DFT results

## Y2LaScSi4O14 (C2)
LDA results
remark: doubtful
me*: 2.27 m_e

## Al2SeS (P6_3mc), two-dimensional (2D) nanosheet, thickness 1 layer
r2SCAN+D4 results
remark: doubtful
me*: 0.54 m_e

## SnPtS4 (P2/m), two-dimensional (2D) nanosheet, 3-layer
LDA results
me*: 0.67 m_e

## A-type Lu2O3
PBEsol results
me*: 0.39 m_e